Computed values

Al2GaSb3 (I-4m2, #119), uniaxially strained by -0.5% along [001]
functional: GGA-PBEsol
calculated direct band gap: 0.649 eV